DFT results

crystal	symmetry	case	method	result
ordered Hf₀.₅Zr₀.₅B₂	P6/mmm, hexagonal	-	DFT-PBEsol	(ρλ)_ab 21.16 10⁻¹⁶ Ω m²; bulk resistivity × MFP, c direction 26.42 10⁻¹⁶ Ω m²; polycrystalline Poisson's ratio ν (Hill average) 0.133; longitudinal wave velocity of the polycrystalline aggregate 8.195 km/s; speed of sound (shear waves, polycrystal) 5.330 km/s; elastic Debye temperature θD 810.4 K
Cu₂SnSb	R3m, rhombohedral	-	DFT-PBEsol	(ρλ)_ab 9.559 10⁻¹⁶ Ω m²; bulk resistivity × MFP, c direction 8.335 10⁻¹⁶ Ω m²
SrAg₂Al	R3m, rhombohedral	at the lattice parameters of SrAg₂Zn	DFT-PBEsol	(ρλ)_ab 9.056 10⁻¹⁶ Ω m²; bulk resistivity × MFP, c direction 34.71 10⁻¹⁶ Ω m²
BaSnTe	P6̄m2, hexagonal	-	DFT-PBEsol	(ρλ)_ab 19.57 10⁻¹⁶ Ω m²; bulk resistivity × MFP, c direction 16.75 10⁻¹⁶ Ω m²
Au	-	+3% (111) biaxial strain	DFT (LDA)	(ρλ)_ab 8.478 10⁻¹⁶ Ω m²; bulk resistivity × MFP, c direction 8.307 10⁻¹⁶ Ω m²; average in-plane stress (σxx + σyy)/2 (tensile > 0) 4.392 GPa
NbPdGe	P-6m2	on the lattice of HfPdGe	DFT-PBEsol	(ρλ)_ab 14.42 10⁻¹⁶ Ω m²; bulk resistivity × MFP, c direction 10.19 10⁻¹⁶ Ω m²
ScAu2Sn	I4/mmm	-	DFT-r2SCAN	(ρλ)_ab 11.85 10⁻¹⁶ Ω m²; bulk resistivity × MFP, c direction 11.88 10⁻¹⁶ Ω m²
HfPd2P2	P-3m1	-	DFT-PBEsol	(ρλ)_ab 9.150 10⁻¹⁶ Ω m²; bulk resistivity × MFP, c direction 8.134 10⁻¹⁶ Ω m²; polycrystalline Poisson's ratio ν (Hill average) 0.349; longitudinal wave velocity of the polycrystalline aggregate 5.057 km/s; speed of sound (shear waves, polycrystal) 2.436 km/s; elastic Debye temperature θD 323.7 K
Ta₃In	P4/mmm, tetragonal	-	DFT-PBEsol	(ρλ)_ab 14.80 10⁻¹⁶ Ω m²; bulk resistivity × MFP, c direction 25.26 10⁻¹⁶ Ω m²; polycrystalline Poisson's ratio ν (Hill average) 0.295; longitudinal wave velocity of the polycrystalline aggregate 4.311 km/s; speed of sound (shear waves, polycrystal) 2.322 km/s; elastic Debye temperature θD 292.6 K
WRu₂Ge	P4/mmm, tetragonal	-	DFT-r2SCAN	(ρλ)_ab 6.765 10⁻¹⁶ Ω m²; bulk resistivity × MFP, c direction 12.57 10⁻¹⁶ Ω m²
Pd	-	+1.5% (111) biaxial strain	DFT-PBEsol	(ρλ)_ab 4.418 10⁻¹⁶ Ω m²; bulk resistivity × MFP, c direction 3.476 10⁻¹⁶ Ω m²; ΔE vs. the undeformed cell 5.764 meV/atom; average in-plane stress (σxx + σyy)/2 (tensile > 0) 4.148 GPa
RuCuGa2	P4/mmm	on the lattice of RuIrGa2	DFT-PBEsol	(ρλ)_ab 8.376 10⁻¹⁶ Ω m²; bulk resistivity × MFP, c direction 12.25 10⁻¹⁶ Ω m²
RuNi	P-3m1	-	DFT-PBEsol	(ρλ)_ab 5.758 10⁻¹⁶ Ω m²; bulk resistivity × MFP, c direction 5.159 10⁻¹⁶ Ω m²
MgTaAu₂	P4/mmm, tetragonal	at the lattice parameters of MgTaIr₂	DFT-PBEsol	(ρλ)_ab 6.390 10⁻¹⁶ Ω m²; bulk resistivity × MFP, c direction 13.53 10⁻¹⁶ Ω m²
Ag	-	+3% biaxial (111) strain at constant perpendicular cell length	DFT (LDA)	(ρλ)_ab 8.920 10⁻¹⁶ Ω m²; bulk resistivity × MFP, c direction 8.681 10⁻¹⁶ Ω m²
La₂ScAu	P4mm, tetragonal	-	DFT-PBEsol	(ρλ)_ab 9.920 10⁻¹⁶ Ω m²; bulk resistivity × MFP, c direction 13.26 10⁻¹⁶ Ω m²
BaIn₂Sb	P4mm, tetragonal	-	DFT-r2SCAN	(ρλ)_ab 28.84 10⁻¹⁶ Ω m²; bulk resistivity × MFP, c direction 391.9 10⁻¹⁶ Ω m²
RhPt3	P4/mmm	-	r2SCAN+D3(BJ)-ATM	(ρλ)_ab 3.739 10⁻¹⁶ Ω m²; bulk resistivity × MFP, c direction 4.470 10⁻¹⁶ Ω m²; total energy with respect to the Pm3̄m structure 0.52 meV/atom
Ti₃Sn	P4/mmm, tetragonal	-	DFT-r2SCAN	(ρλ)_ab 16.77 10⁻¹⁶ Ω m²; bulk resistivity × MFP, c direction 16.44 10⁻¹⁶ Ω m²
Ni₂InSb	P6̄m2, hexagonal	-	DFT-r2SCAN	(ρλ)_ab 7.379 10⁻¹⁶ Ω m²; bulk resistivity × MFP, c direction 20.03 10⁻¹⁶ Ω m²
RuIr₃	I4/mmm, tetragonal	-	DFT-PBEsol	(ρλ)_ab 3.878 10⁻¹⁶ Ω m²; bulk resistivity × MFP, c direction 4.036 10⁻¹⁶ Ω m²
RhIn₂	P4/mmm, tetragonal	at the lattice parameters of CoIn₂	DFT-PBEsol	(ρλ)_ab 7.995 10⁻¹⁶ Ω m²; bulk resistivity × MFP, c direction 19.36 10⁻¹⁶ Ω m²
W2IrRh	I4/mmm	-	DFT-r2SCAN	(ρλ)_ab 7.900 10⁻¹⁶ Ω m²; bulk resistivity × MFP, c direction 9.710 10⁻¹⁶ Ω m²
LaCo₂BGe	I4mm, tetragonal	-	DFT-PBEsol	(ρλ)_ab 25.66 10⁻¹⁶ Ω m²; bulk resistivity × MFP, c direction 8.533 10⁻¹⁶ Ω m²; polycrystalline Poisson's ratio ν (Hill average) 0.257; longitudinal wave velocity of the polycrystalline aggregate 5.338 km/s; speed of sound (shear waves, polycrystal) 3.051 km/s; elastic Debye temperature θD 411.3 K
Ca₂CuAl₃	R3̄m, rhombohedral	-	DFT-PBEsol	(ρλ)_ab 11.55 10⁻¹⁶ Ω m²; bulk resistivity × MFP, c direction 13.12 10⁻¹⁶ Ω m²; polycrystalline Poisson's ratio ν (Hill average) 0.207; longitudinal wave velocity of the polycrystalline aggregate 6.280 km/s; speed of sound (shear waves, polycrystal) 3.816 km/s; elastic Debye temperature θD 465.6 K
HfZrMoRh	P4mm	-	DFT-r2SCAN	(ρλ)_ab 10.70 10⁻¹⁶ Ω m²; bulk resistivity × MFP, c direction 13.82 10⁻¹⁶ Ω m²
Ti3ZnAl2	P4/mmm	-	DFT-PBEsol	(ρλ)_ab 8.492 10⁻¹⁶ Ω m²; bulk resistivity × MFP, c direction 18.41 10⁻¹⁶ Ω m²; polycrystalline Poisson's ratio ν (Hill average) 0.266; longitudinal wave velocity of the polycrystalline aggregate 6.681 km/s; speed of sound (shear waves, polycrystal) 3.775 km/s; elastic Debye temperature θD 502.0 K
Hf₂VPt	P4/mmm, tetragonal	-	DFT-r2SCAN	(ρλ)_ab 7.138 10⁻¹⁶ Ω m²; bulk resistivity × MFP, c direction 13.45 10⁻¹⁶ Ω m²
PtRh₂	I4/mmm, tetragonal	-	DFT-r2SCAN	(ρλ)_ab 3.430 10⁻¹⁶ Ω m²; bulk resistivity × MFP, c direction 4.111 10⁻¹⁶ Ω m²
C11b Ti₂Pd	-	-	DFT-r2SCAN	(ρλ)_ab 10.23 10⁻¹⁶ Ω m²; bulk resistivity × MFP, c direction 14.21 10⁻¹⁶ Ω m²
CaHfPt₂	P4/mmm, tetragonal	-	DFT-r2SCAN	(ρλ)_ab 11.39 10⁻¹⁶ Ω m²; bulk resistivity × MFP, c direction 12.56 10⁻¹⁶ Ω m²
CaCu₂Ag₂	I4/mmm, tetragonal	-	DFT-PBEsol	(ρλ)_ab 13.60 10⁻¹⁶ Ω m²; bulk resistivity × MFP, c direction 11.01 10⁻¹⁶ Ω m²; polycrystalline Poisson's ratio ν (Hill average) 0.380; longitudinal wave velocity of the polycrystalline aggregate 3.949 km/s; speed of sound (shear waves, polycrystal) 1.734 km/s; elastic Debye temperature θD 221.9 K